1. triclinic C22H14 (P-1), at p = 2 GPa: HSE06+D3 volumetric change -10.82 %
2. La3TiAl2O9 (P-3m1), at 3 GPa: r²SCAN volumetric change -1.356 %
3. tetragonal Au2Ga2Sr (P4/nmm), at p = 1 GPa: r²SCAN volumetric change -1.223 %
4. O4SiZn2 phase II, at p = 7.5 GPa: HSE06 volumetric change -4.492 %
5. hexagonal CaIrO3 (P6322), at p = 2 GPa: r²SCAN volumetric change -1.722 %
6. Y3Ta2N5O2 (I4/mmm), at 10 GPa: HSE06 volumetric change -4.058 %
7. tetragonal ordered Zr0.5Ti0.5Ir2Cu (P4/mmm), at p = 6 GPa: r²SCAN volumetric change -2.282 %
8. rhombohedral Pb3Si13 (R3m), at p = 2 GPa: r²SCAN volumetric change -2.585 %
9. trigonal NbSSe5Sn2 (P3m1), at p = 3 GPa: r²SCAN+D3(BJ) volumetric change -6.912 %
10. tetragonal Bi3O2Se3 (I4/mmm), at p = 2 GPa: r²SCAN+D3(BJ) volumetric change -2.788 %
11. Chevrel-phase Mo3S4, at p = 9 GPa: r²SCAN volumetric change -9.145 %
12. tetragonal CaO2 (I4/mmm), at p = 8 GPa: HSE06 volumetric change -8.694 %
13. rhombohedral CY3 (R-3m), at p = 0.5 GPa: r²SCAN volumetric change -0.895 %
14. tetragonal Pd6SbTe2 (I4mm), at p = 5 GPa: r²SCAN volumetric change -4.260 %
15. tetragonal ordered SrPt2Sn0.5Ge0.5Si (P-4m2), at p = 4 GPa: r²SCAN volumetric change -3.108 %
16. tetragonal Nb5Ni2 (I4/mmm), at p = 8 GPa: r²SCAN volumetric change -3.853 %
17. TiNi2Si3 (R3m), at 1.5 GPa: r²SCAN volumetric change -0.883 %
18. tetragonal MgO6Sn5 (P4mm), at p = 6 GPa: rev-vdW-DF2 volumetric change -13.84 %
19. trigonal Cu3In3Ni2Pd4 (P3m1), at p = 9 GPa: r²SCAN volumetric change -5.076 %
20. tetragonal Co8Ir (I4/mmm), at p = 16 GPa: PBEsol volumetric change -5.596 %
21. trigonal BIn3N2P2 (P3m1), at p = 1.5 GPa: r²SCAN volumetric change -1.404 %
22. Nd2CuO4 (I4/mmm), at 6 GPa: PBEsol volumetric change -3.613 %
23. triclinic C11H15CuCl2N2O2 (P1), at p = 2 GPa: r²SCAN+D3(BJ) volumetric change -9.316 %
24. Ag3CuBr8 (R-3m), at 2 GPa: r²SCAN volumetric change -4.021 %
25. tetragonal Co3Nb (I4/mmm), at p = 6 GPa: PBEsol volumetric change -2.399 %
26. rhombohedral CSi4Sn3 (R3m), at p = 3 GPa: r²SCAN volumetric change -3.875 %
27. Fe3Co3Pd2 (P4mm), at 9 GPa: PBEsol volumetric change -3.806 %
28. rhombohedral PbTe2Zn (R-3m), at p = 0.5 GPa: r²SCAN volumetric change -0.956 %
29. tetragonal CdPt2Sc (P4/mmm), at p = 10 GPa: r²SCAN volumetric change -5.476 %
30. trigonal MoS6SnTa (P3m1), at p = 4.5 GPa: r²SCAN+rVV10 volumetric change -8.120 %
31. Ga7AlSe5S3 (P3m1), at 3 GPa: HSE06+D3 volumetric change -8.567 %
32. AlCTa2 MAX phase, at p = 5 GPa: r²SCAN volumetric change -2.275 %